Computed values

Within r2SCAN+rVV10 with PBEsol's Born charges and ε∞, CaTiO$_3$ perovskite with 2 In on Ti sites and 1 oxygen vacancy per 8 f.u. (lowest arrangement found, stress-free, space group P1, pseudocubic axes a ≤ b ≤ c, single domain at 0 K and fixed strain) (remark: this method missed its lab check; the cell is polar, so this may be a frozen ferroelectric's response; r2SCAN+rVV10 overestimates undoped CaTiO3's permittivity) is found to have an a-axis large-signal dielectric constant κ for a ±1 MV/cm field swing of 84.2, a polarization change ΔP along a under 1 MV/cm applied in the dielectrically stiffer sense of 5.03 μC/cm2, a volumetric energy density on charging to 1 MV cm⁻¹ in the dielectrically stiffer sense along a of 2.30 J/cm³, a ΔP$_a$ at E = 1 MV/cm (softer polarity) of 9.69 μC/cm2 and a W$_{st}$ (1 MV/cm, E ∥ a, softer sense) of 4.91 J/cm³.